B2GP-PLYP-D3(BJ)//ωB97X-D3(BJ) run on reaction ICl2(g) → ICl(g) + Cl(g) (remark: not checked against measurements) finished: 0 K bond dissociation energy = 0.85 eV
RPBE//rev-vdW-DF2 run on the reaction CH2CHCCH* → CHCHCCH* + H* on Rh(211) finished: transition-state energy relative to the adsorbed reactant = 0.52 eV, apparent activation energy relative to the gas-phase reactant = -1.94 eV
r2SCAN+rVV10 run on HfCp2Cl2 adsorbed on amorphous SiO2 with 4.1 F per nm², intact molecule, surface coverage 0.69 nm^-2 (remark: one small patch, and a learned potential made the glass; the surface is metastable, as it has a lower form) finished: E_def(surface) = 0.04 eV, distortion energy of the adsorbate, E_dist,ads = 0.01 eV, interaction energy between the distorted adsorbate and distorted surface = -0.79 eV, nonlocal dispersion contribution to the adsorption energy = -0.58 eV
DFT (r2SCAN) run on interstitial H in amorphous InGaZnO4 of low density (5.24 g/cm³), Fermi level at the conduction band minimum, against ½H2 (remark: a learned potential made the glass; not checked against measurements) finished: standard deviation of the formation energy over sites, charge state +1 = 0.21 eV, SD over sites of the formation energy E_f in the -1 charge state (non-hydride configurations excluded at -1) = 0.28 eV